First-principles data

We ran LDA on In4AlSbP4 (Imm2) and found that its formation energy from the elements is -0.22 eV atom⁻¹.
We ran SCAN on Sr2AuAs (R3m) (remark: doubtful: it includes the strain energy of another functional's geometry) and found that its formation energy from the elements is -1.04 eV atom⁻¹.
We ran PET-MAD-S 1.6 (machine-learned potential) on SrCaNI (P63mc) and found that its formation energy from the elements is -1.41 eV atom⁻¹.
We ran LDA on Sr2AgGa3 (P-6m2) and found that its formation energy from the elements is -0.44 eV atom⁻¹.
When In2B3Sb5 (R3m) is calculated with r2SCAN, the formation energy from the elements is 0.36 eV atom⁻¹.
We ran vdW-DF2 on TaWVC3 (R3) and found that its formation energy from the elements is -0.13 eV atom⁻¹.
When CaSnPbTe3 (Imm2) is calculated with PBEsol, the formation energy from the elements is -0.76 eV atom⁻¹.
We ran PBEsol on Nb3Fe3Ni3InGa2 (Imm2) and found that its formation energy from the elements is -0.20 eV atom⁻¹.
We ran PET-OMat-S+D3(BJ) (machine-learned potential) on In3PSb2 (P3m1) and found that its formation energy from the elements is -0.03 eV atom⁻¹.
We ran LDA on thortveitite-type Sc2Ge2O7 (C2/m) (remark: doubtful: it includes the strain energy of another functional's geometry) and found that its formation energy from the elements is -2.88 eV atom⁻¹.
We ran SG4 on SrLiIn4Pd2 (Immm) and found that its formation energy from the elements is -0.52 eV atom⁻¹.
When GaAl3N3P (P3m1) is calculated with r2SCAN (remark: doubtful: it includes the strain energy of another functional's geometry), the formation energy from the elements is -0.98 eV atom⁻¹.
When AgCo2Al3 (P4/mmm) is calculated with PET-OMat-S (machine-learned potential), the formation energy from the elements is -0.42 eV atom⁻¹.
When InAlTe2 (I4/mcm) is calculated with r2SCAN, the formation energy from the elements is -0.47 eV atom⁻¹.
When HfNb3Ti2N6 (P3m1) is calculated with r²SCAN+SOC, the formation energy from the elements is -1.56 eV atom⁻¹.
As measured, NaSe (P-62m) has a formation enthalpy of -194.2 kJ/mol. When NaSe (P-62m) is calculated with HSE06 (remark: doubtful: it includes the strain energy of another functional's geometry), the formation energy from the elements is -0.88 eV atom⁻¹.